Simulation summary

Compound	Symmetry	Method	Result	lab value
TiPd₂PbO₅	Cmmm	DFT-r2SCAN	formation energy -1.59 eV per atom	-
selenium monoxide (SeO)	Ama2	r2SCAN+rVV10	magnetic moment 0.00 μB per atom	-
hafnium titanate (HfTiO₄)	P4̄2₁m	r2SCAN+U	density 6.99 g/cm³	HfTiO4 (Pbcn): density = 7.21 g/cm³
MoWBaNaO₆	F4̄3m	r2SCAN+U	bulk modulus 169 GPa	-